First-principles data

Compound & System & Functional & Remark & C_Q(¹⁷O) [MHz] \\
\hline
amorphous InGaZnO4 of low density (4.75 g/cm³) & O atom (bonded to 2 In and 1 Ga; 2.92 Å from the defect) at interstitial H (charge +1; as a hydroxyl; nearest metals In at 2.5 Å, In at 2.5 Å, Zn at 2.6 Å, In at 2.7 Å and In at 2.7 Å) & HSE06 on r²SCAN geometries & such values missed their lab check; a learned potential made the glass & 4.28 \\